Computed values

## Ba$_{4}$SrAu$_{2}$O$_{8}$ (space group I4/mmm), neutral strontium self-interstitial (Sr$_{\mathrm{i}}$), 30-atom host supercell
r2SCAN0 results
remark: doubtful
computed largest energy gap near the Fermi level: 1.925 eV

## Hf$_{2}$ZrS$_{3}$Se$_{3}$ (space group R3), vanadium dopant on a zirconium site, 1/4 substitution
HSE06 results
remark: doubtful
computed largest energy gap near the Fermi level: 0.871 eV

## Zn4SeTe3 (space group P-43m), Sb substituting for Zn, 1 in 16
HSE06 results
remark: doubtful: the run may have ended in a false, metastable or unconverged electronic or spin state
computed largest energy gap near the Fermi level: 1.268 eV
computed E$_{gap}$ (HOMO-LUMO): 0.000 eV

## KNiRhCl$_{6}$ (space group P312), neutral chlorine vacancy defect (v$_{\mathrm{Cl}}$), 27-atom host supercell
HSE06 results
remark: doubtful
computed largest energy gap near the Fermi level: 2.115 eV
computed E$_{gap}$ (HOMO-LUMO): 2.115 eV
net spin magnetisation per cell: 5 μB
largest local magnetic moment (spin contribution): 1.643 μB

## InGa$_{2}$AlAs$_{4}$ (space group I$\bar{4}$), neutral gallium vacancy defect (v$_{\mathrm{Ga}}$) (site 1 of 2), 32-atom host supercell
LDA results
computed largest energy gap near the Fermi level: 0.326 eV
computed E$_{gap}$ (HOMO-LUMO): 0.000 eV

## Pb3SnS4 (space group Pm), neutral S vacancy (site 4 of 4), 32-atom cell
r2SCAN+rVV10 results
computed largest energy gap near the Fermi level: 0.399 eV
computed E$_{gap}$ (HOMO-LUMO): 0.399 eV

## SnGe3S2Se2 (space group Cm), neutral Ge-on-Sn antisite (3-fold site), 32-atom cell
GW (G0W0@r2SCAN) results
computed largest energy gap near the Fermi level: 1.356 eV
computed E$_{gap}$ (HOMO-LUMO): 1.356 eV

## Sn$_{2}$As$_{2}$Te$_{5}$ (space group P$\bar{3}$m1)
HSEsol results
computed largest energy gap near the Fermi level: 0.282 eV
computed E$_{gap}$ (HOMO-LUMO): 0.282 eV

## WO$_{3}$ (tungsten trioxide) (space group P$\bar{4}$2$_{1}$m)
HSE06 results
computed largest energy gap near the Fermi level: 2.548 eV
computed E$_{gap}$ (HOMO-LUMO): 2.548 eV
lab value: WO3 (monoclinic, P21/c): band gap 2.8 eV

## YAP (yttrium orthoaluminate), tantalum dopant on an yttrium site (Ta$_{\mathrm{Y}}$), 1/8 substitution
mBEEF results
computed largest energy gap near the Fermi level: 4.038 eV
computed E$_{gap}$ (HOMO-LUMO): 1.382 eV

## Sr$_{2}$GeO$_{4}$ (strontium orthogermanate) (space group I4/mmm), neutral hydrogen interstitial (H$_{\mathrm{i}}$), 35-atom host supercell
HSE06 results
computed largest energy gap near the Fermi level: 4.070 eV
computed E$_{gap}$ (HOMO-LUMO): 0.000 eV

## Cs$_{2}$Al$_{2}$P$_{2}$O$_{9}$ (space group P$\bar{1}$)
LDA results
computed largest energy gap near the Fermi level: 4.804 eV
computed E$_{gap}$ (HOMO-LUMO): 4.804 eV

## CaSnAs$_{2}$O$_{8}$ (space group C2/m), neutral calcium vacancy defect (v$_{\mathrm{Ca}}$), 48-atom host supercell
HSE06 results
computed largest energy gap near the Fermi level: 2.452 eV
computed E$_{gap}$ (HOMO-LUMO): 1.914 eV
net spin magnetisation per cell: 2 μB
largest local magnetic moment (spin contribution): 0.733 μB

## Cd$_{4}$ZnS$_{4}$Se (space group Imm2), silver dopant on a cadmium site (Ag$_{\mathrm{Cd}}$) (site 4 of 4), 1/12 substitution
HSE06 results
computed largest energy gap near the Fermi level: 1.825 eV
computed E$_{gap}$ (HOMO-LUMO): 0.000 eV

## Hf$_{3}$GeO$_{8}$ (space group I$\bar{4}$2m)
r2SCAN0 results
computed largest energy gap near the Fermi level: 7.425 eV
computed E$_{gap}$ (HOMO-LUMO): 7.425 eV

## Ba$_{2}$CaUO$_{6}$ (space group P2$_{1}$/c)
HSE06 results
computed largest energy gap near the Fermi level: 4.137 eV
computed E$_{gap}$ (HOMO-LUMO): 4.137 eV